DFT results

* regular Si-Si bond plus added nitrogen in the near-interface region of SiO2-covered Si(001) (model 2), d_int = 1.9 Å (in Si, from interface #1): r²SCAN (remark: one site in one model; the defect moves or rebonds away from this site; not checked against measurements) passivation energy relative to N2 molecules (negative if exothermic) with the Fermi level at Si midgap -1.17 eV, energy of the passivation reaction consuming NH3 and liberating 3/2 H2, for a Fermi level in the middle of the Si gap (negative values exothermic) -0.18 eV
* regular Si-Si bond near the Si4O5N2/Si(001) interface with an N atom added, d_int = 1.0 Å (in Si, from interface #1): HSE (remark: one site in one model; not checked against measurements) passivation energy relative to N2 molecules (negative if exothermic) with the Fermi level at Si midgap -0.31 eV, energy of the passivation reaction consuming NH3 and liberating 3/2 H2, for a Fermi level in the middle of the Si gap (negative values exothermic) 0.80 eV
* nitrogen-decorated oxygen vacancy close to the a-Al2O3/bixbyite-In2O3(001) interface, in the bixbyite In2O3 region, d = 2.4 Å from interface 1: r²SCAN (remark: one site in one model; the defect moves or rebonds away from this site; includes a wider rearrangement of the stack; an unsure charge correction; not checked against measurements) reaction energy ΔE for passivation with a reservoir of N2 molecules and the Fermi level in the middle of the bixbyite In2O3 band gap (exothermic if ΔE < 0) 2.66 eV, passivation reaction energy (negative if exothermic) from NH3, releasing 3/2 H2 (Fermi level at mid-gap of bixbyite In2O3) 3.65 eV
* (V_O + N) complex near the SiO2/4H-SiC interface, polar faces, d = 0.7 Å into a-SiO2 from interface 2, 4H-SiC(000-1) C face / a-SiO2: HSE (remark: one site in one model; not checked against measurements) ΔE_rxn of passivation by atom exchange with molecular N2 (< 0 if exothermic, mid-gap Fermi level in 4H-SiC) 0.49 eV, reaction energy for defect + NH3 → passivated defect + 3/2 H2 (negative if exothermic), Fermi level at midgap of 4H-SiC 1.60 eV